{"formula": "Y6SiAs2Se3", "sg": "C2/m", "case": "neutral As vacancy (VAs), 36-site supercell", "xc": "r2SCAN", "mean radial shift ⟨Δr⟩ of the defect's first neighbours (negative if inward) [Å]": 0.051, "largest displacement of a host atom [Å]": 0.069}
{"formula": "Pd2CuAgBr12", "sg": "C2/m", "xc": "vdW-DF2", "density of electronic states g(E) within roughly 0.4 eV on either side of the Fermi level [states/eV per atom]": 0.527}
{"formula": "(100) RaFAt surface", "sg": "P4/nmm", "case": "thickness t = 9.6 Å", "xc": "HISS", "computed E_g^dir [eV]": 3.912}
{"formula": "(010) Ca2SiS4 surface", "sg": "Fddd", "case": "thickness t = 11.9 Å", "xc": "HSE06", "surface energy σ [J/m²]": 0.6}
{"formula": "CoAg3Cu2 intermetallic", "sg": "C2/m", "case": "(100) slab, thickness t = 4.1 Å", "xc": "PBEsol", "surface energy σ [J/m²]": 1.5}
{"formula": "sodium strontium cobalt oxide (Na2SrCoO4)", "sg": "I-4", "xc": "r2SCAN+rVV10", "remark": "doubtful: it includes the strain energy of another functional's geometry", "enthalpy of formation [eV/atom]": -1.9}
{"formula": "tungsten molybdenum vanadium sulfide (W2MoVS8)", "sg": "Imm2", "case": "P at the S position (P_{S}) (site 3 of 4), substitution level 1/16", "xc": "HSE06+D3(BJ)", "remark": "doubtful: the cells may differ in a second way, such as a distortion that only some of them made, so their differences needn't come from the stated change", "ΔE_sub [eV]": 2.2}
{"formula": "RuIr4Co3 intermetallic", "sg": "P4/mmm", "case": "(110) slab, thickness t = 3.7 Å", "xc": "r2SCAN", "surface energy σ [J/m²]": 2.7}
{"formula": "Sr2PtZn intermetallic", "sg": "Amm2", "xc": "r2SCAN", "cell parameter a [Å]": 4.457, "unit cell dimension b [Å]": 4.517, "unit-cell parameter c [Å]": 11.38, "D_calc [g/cc]": 6.317, "avg. NN distance r_NN [Å]": 2.874, "minimum distance between any two atoms [Å]": 2.564}
{"formula": "tantalum phosphide (TaP)", "sg": "I41md", "case": "neutral C at an interstitial site (C_{i}), supercell of 36 atoms, under tantalum-rich conditions", "xc": "PET-MAD-S 1.6 (machine-learned potential)", "E_f [eV]": 3.2}
{"formula": "V5Ir intermetallic", "sg": "Cmmm", "case": "(010) slab, thickness t = 12.5 Å", "xc": "LDA", "remark": "doubtful: it includes the strain energy of another functional's geometry", "surface energy σ [J/m²]": 3.7}
{"formula": "Au4Cu2Zn3 intermetallic", "sg": "C2/m", "case": "(010) slab, thickness t = 3.8 Å", "xc": "HSE06", "remark": "doubtful: it includes the strain energy of another functional's geometry", "surface energy σ [J/m²]": 1.1}
{"formula": "LaIrCoO6", "sg": "P312", "xc": "PBEsol", "magnetic moment [μB per atom]": 0.3}
{"formula": "magnesium zinc oxide (Mg2ZnO3)", "sg": "C2/c", "xc": "PBEsol", "arithmetic mean of the Voigt and Reuss shear moduli [GPa]": 103.5, "Young's modulus E in the Hill approximation [GPa]": 257.8, "Poisson's ratio (Voigt–Reuss–Hill average)": 0.246, "longitudinal wave velocity of the polycrystalline aggregate [km/s]": 8.051, "aggregate shear-wave velocity V_S [km/s]": 4.675, "Θ_D (elastic) [K]": 730.0}
{"formula": "CsKNa2Te2", "sg": "P4mm", "case": "neutral Na vacancy, 24-atom cell, from the pure elements", "xc": "LDA", "remark": "doubtful: it includes the strain energy of another functional's geometry", "E_f [eV]": 2.6}
{"formula": "thallium bismuth selenide (Tl5BiSe4)", "sg": "C2/m", "case": "(010) slab, thickness t = 4.3 Å", "xc": "PBEsol", "electron affinity [eV]": 2.9}
{"formula": "strontium aluminum oxide (SrAl4O7)", "sg": "C2/c", "case": "Hf at the Sr position (HfSr), substitution level 1/4", "xc": "HSE06", "ΔE_sub [eV]": 5.5}
{"formula": "Ni2CuIn2 intermetallic", "case": "(11-20)-oriented film, slab thickness of about 8 Å, indexed in the ordered cell, In atoms nearest the surface replaced with Sn", "xc": "BLYP", "computed bandgap energy [eV]": 0.0}
{"formula": "yttrium gallium antimonide (YGa2Sb)", "sg": "P4/mmm", "case": "Al at the Sb position (AlSb), substitution level 1/8", "xc": "PET-OMAD-S (machine-learned potential)", "ΔE_sub [eV]": 0.1}
{"formula": "SnTeS4", "case": "Ta substituting for Sn in a sheet, 1 in 12", "xc": "r2SCAN", "electron affinity [eV]": 5.3}
{"formula": "zirconium titanium telluride (ZrTiTe4)", "sg": "P2/m", "case": "neutral Te antisite on the Ti site (TeTi), pure-element reservoirs, 24-atom supercell", "xc": "HSE06+D3(BJ)", "remark": "doubtful: it includes the strain energy of another functional's geometry", "E_f [eV]": 2.9}
{"formula": "Nb2Mn2FeAl intermetallic", "sg": "Cmcm", "xc": "PBEsol", "mixing energy relative to Nb2Mn3Al and Nb2Fe3Al in the P63/mmc structure [meV atom⁻¹]": -4.650, "Poisson's ratio (Voigt–Reuss–Hill average)": 0.297, "longitudinal wave velocity of the polycrystalline aggregate [km/s]": 6.708, "aggregate shear-wave velocity V_S [km/s]": 3.606, "Θ_D (elastic) [K]": 505.5}
{"formula": "Ba2CaMnO6", "sg": "Fm-3m", "xc": "PBEsol", "density of electronic states g(E) within roughly 0.4 eV on either side of the Fermi level [states/eV per atom]": 0.622, "spin polarization around the Fermi energy [%]": 57.82, "largest local magnetic moment (spin contribution) [μ_B]": 1.132}
{"formula": "silver cadmium gallium selenide (AgCd2GaSe4)", "sg": "Cm", "case": "(010) slab, thickness t = 8.4 Å", "xc": "r2SCAN", "E_vac − E_VBM [eV]": 5.8}